First-principles data

Compound, Space group, Method, Lattice constant a [Å], Lattice constant b [Å], Lattice constant c [Å], Density [g/cm³], Mean distance to the nearest neighbour [Å], Mean distance from Hf to its 4 nearest neighbours [Å]
In2HfSiO7, Cm, DFT (r2SCAN), 6.605, 8.819, 5.207, 6.118, 1.828, 1.960